Computed values

- amorphous InGaZnO4 of low density (4.75 g/cm³), O atom (bonded to 2 In and 2 Zn; 3.02 Å from the defect) at an O vacancy holding one H (charge +1; as H on metal; the missing O was bonded to 2 In, 1 Ga and 1 Zn; nearest metals Ga at 2.0 Å, In at 2.0 Å, In at 2.5 Å, Zn at 2.8 Å and Zn at 3.5 Å): HSE06 on r2SCAN geometries (remark: such values missed their lab check; a learned potential made the glass) quadrupole coupling C_Q of ¹⁷O -2.31 MHz